Computed values

| formula | space group | functional | calculated band gap [eV] |
|---|---|---|---|
| CF$_4$ | I$\bar{4}$3m, #217 | hybrid DFT (HSE06) | 11.5 |
| KVWO$_6$ | Pnma, #62 | DD-r²SCANH with spin-orbit coupling | 5.4 |
| Ga$_2$TeS$_4$ | I4/m, #87 | HSE06+D3 | 2.6 |
| OsAs$_2$P$_2$ | P2$_1$/c, #14 | DFT (r2SCAN) | 0.4 |